Computed values

With r2SCAN, we obtain for LiRhSe2 in P-3m1 (pressurized to 8 GPa) a theoretical smallest direct gap of 0.861 eV.

Calculations on Sc4As2SbSe in P2/m (under biaxial strain of +1.2% in the (001) plane) with r2SCAN yield a longest distance from As to its first shell of neighbours of 2.770 Å and a strain normal to the (001) plane of -0.918 %.